Calculated properties

monoclinic La2S3 (010) [#12], film thickness 6.3 Å by HSE => IP 5.4 eV
tetragonal WO3 (101) [#130], film thickness 6.6 Å by LDA => IP 8.7 eV
K2MnH6 [Fm-3m], (110) surface, 5.7 Å film by MS0 => IP 6.1 eV
rhombohedral Sc2S3 (10-10) [#167], film thickness 7.4 Å by HSE => IP 7.0 eV